Formula & Space group & Functional & Result \\
\hline
MgAu₁₄Ga & P4/mmm & r²SCAN & cell volume per atom 17.4 Å³/atom \\
ThPdAuSi2 & I-4m2 & r²SCAN & formation energy per atom -0.80 eV/atom \\